Task: estimate the HSE06 on r2SCAN geometries result for a Ga atom (bonded to 3 O and 1 H; to 4 O without the defect; 1.43 Å from the defect) at an O vacancy holding one H (charge -1; as H on metal; the missing O was bonded to 2 Ga and 1 Zn; nearest metals Ga at 1.4 Å, Ga at 1.4 Å, Zn at 1.9 Å, Ga at 3.8 Å and In at 3.8 Å) in a-InGaZnO4 at a low density of 5.24 g/cm³ (remark: such values missed their lab check; a learned potential made the glass; metals trap two of the electrons, and in HSE06 such forms are almost never as stable as charge +1).
Answer: quadrupole coupling C_Q of ⁷¹Ga -12.0 MHz